First-principles data

| compound | symmetry | theory | net magnetic moment μ [μB per atom] |
|---|---|---|---|
| trigonal titanium manganese iron antimonide Ti2Mn2FeSb | P-3m1 | r²SCAN | 0.9 |